{"compound": "monoclinic CuGaI₄", "space_group": "P2/m", "system": "4.5 GPa", "method": "r2SCAN+D3(BJ)", "first-shell Cu bond distance (max.) [angstrom]": 2.748, "volumetric change [%]": -12.51}